DFT results

Hf2N2S (P-3m1), N-site C (CN), 25% C
functional: r²SCAN
remark: doubtful: the moment doesn't fit the electron count, so bands are partly filled on this k-mesh
net spin magnetic moment per cell: 0.781 μ_B
largest local magnetic moment (spin contribution): 0.352 μ_B

GaAl2BP4 (Pm), As substituting for P (site 6 of 8), 1 in 16
functional: GGA-PBE
cell length a: 7.503 Å
unit-cell edge length b: 3.717 Å
lattice parameter c: 10.63 Å
mean shortest interatomic distance from the doping site: 2.103 Å
change in cell volume per atom: 0.872 %

SnPtS4 (tin platinum sulfide) (P3m1), Pt-site Cr (CrPt), 1 in 4
functional: GGA-PBE
remark: doubtful: the run may have ended in a false, metastable or unconverged electronic or spin state
net spin magnetic moment per cell: 0.000 μ_B
largest local magnetic moment (spin contribution): 0.000 μ_B

AgLi3 (Fm-3m)
functional: GGA-PBE
density of states within about 0.4 eV of the Fermi energy: 0.358 states/eV per atom